{"formula": "monoclinic HfO2", "sg": "P21/c", "case": "Sr on Hf's site next to interstitial H, net spin 1 μB at charge +2 and 0 μB at charge +1, in a metastable form at charge +1", "xc": "HSE06", "remark": "such energies were too low in their lab check", "vertical luminescence energy for conduction-band electron capture, initial defect charge +2 [eV]": 3.94}